Simulation summary

formula & symmetry & system & method & remark & ω_max(Γ) [cm-1] \\
\hline
Sn2TiSe6 & C2/m & - & r2SCAN+rVV10 & without LO-TO splitting & 270 \\
InAl & Cmcm & - & DFT (PBEsol) & without LO-TO splitting & 264 \\
Gd2Ru3Pt & R-3m & - & HSE06 hybrid DFT & without LO-TO splitting & 248 \\
Rb2KI3 & P-3m1 & - & r2SCAN meta-GGA & without LO-TO splitting & 118 \\
Ga2BAlN3P & Pm & - & r2SCAN meta-GGA & without LO-TO splitting & 843 \\
MgTa2O6 & P42/mnm & +1.6% [110] uniaxial strain & HSE06 hybrid DFT & without LO-TO splitting & 893 \\
TiNi4Pt & F-43m & - & r2SCAN meta-GGA & without LO-TO splitting & 424 \\
In2GaAlSb4 & R3m & - & PET-OMAD-S+D3(BJ) (machine-learned potential) & without LO-TO splitting & 322 \\
Ru2FePd5 & I4/mmm & - & HSE06 hybrid DFT & not the ground state; doubtful; without LO-TO splitting & 214 \\
MgHfPd2 & Fm-3m & +1% (111) biaxial strain & r2SCAN meta-GGA & without LO-TO splitting & 268 \\
Pb5Sb2OTe & P4/mmm & - & N12 & without LO-TO splitting & 158 \\
KRhSe2 & R3m & +3% biaxial strain in the (0001) plane & HSE06 hybrid DFT & without LO-TO splitting & 244 \\
Al5As3Sb2 & Imm2 & - & PET-MAD-S 1.6 (machine-learned potential) & without LO-TO splitting & 355 \\
CSi3 & P-3m1 & - & GFN1-xTB (tight binding) & without LO-TO splitting & 661 \\
In2GaAlAs3P & Cm & +2% (001) biaxial strain & HSE06 hybrid DFT & without LO-TO splitting & 344 \\
NiPt & P4/mmm & in the RuPt lattice & DFT-LDA & without LO-TO splitting & 180 \\
Ge2SSe3 & Cm & -3.6% biaxial strain in the (001) plane, other dimensions held & HSE06+D3(BJ) & without LO-TO splitting & 436 \\
Ca4Pt & Pm-3m & - & HSE06 hybrid DFT & without LO-TO splitting & 208 \\
In2Pb & C2/m & - & DFT-LDA & without LO-TO splitting & 102 \\
YCuIn5 & P4/mmm & - & PET-OMAD-S (machine-learned potential) & without LO-TO splitting & 173 \\
MnFeO2 & P4/mmm & - & rVV10 & without LO-TO splitting & 544 \\
Cs2NaRhF6 & Fm-3m & +3% (001) biaxial strain & DFT (PBEsol) & without LO-TO splitting & 509 \\
Lu2Mn3NiGa4 & C222 & - & MACE-MPA-0 (machine-learned potential) & not the ground state; without LO-TO splitting & 241 \\
Al3Ga2Sb2As3 & Cm & +1% biaxial strain parallel to (001), zero out-of-plane strain & HSE06 hybrid DFT & without LO-TO splitting & 349 \\
Rb3CuI2 & Immm & - & PET-MAD-S 1.6 (machine-learned potential) & without LO-TO splitting & 85 \\
VMoIrAu & Pmmm & - & DFT (PBEsol) & without LO-TO splitting & 224 \\
NbIrCo2 & P4/mmm & +0.8% (110) biaxial strain & DFT (PBEsol) & without LO-TO splitting & 234 \\
Sn3Se4Te2 & P-3m1 & - & r2SCAN+rVV10 & without LO-TO splitting & 243 \\
orthorhombic Cu2GeSe3 & - & +1% (001) biaxial strain & DFT (PBEsol) & without LO-TO splitting & 259 \\
Ag2H6As2IBr & Pm & - & DFT (PBEsol) & without LO-TO splitting & 2164 \\
VGeO4 & I-4 & -2% [001] uniaxial strain & HSE06 hybrid DFT & without LO-TO splitting & 967 \\
Ti10CdIn & C2/m & -2% uniaxial strain along [100] & PET-OMAD-S (machine-learned potential) & doubtful: it relaxed to a cell whose proportions differ from the given one's by over 8%; without LO-TO splitting & 265 \\